Simulation summary

| Compound | System | Method | Remark | Binding energy Eb of the iridium 4f7/2 level with respect to the Fermi energy after calibration to one experimental line [eV] | Ir 4f7/2 relative binding energy (substrate line set to zero) [eV] | Initial-state Ir 4f7/2 chemical shift referenced to the substrate signal [eV] | Final-state (screening) contribution to the Ir 4f7/2 binding energy shift from the substrate line [eV] |
|---|---|---|---|---|---|---|---|
| bare Ir(111) surface | surface Ir atom (bonded to 9 Ir, and to O of the adsorbate; 0.1 Å above the adsorbate-free surface's top heavy atom; one of 6 alike) beside reacted O3 (split into O2 (on Ir) and O (on Ir)), coverage 0.98 per nm² | r2SCAN ΔSCF on r2SCAN+rVV10 geometries | other products may be lower | 60.58 | -0.23 | -0.23 | 0.00 |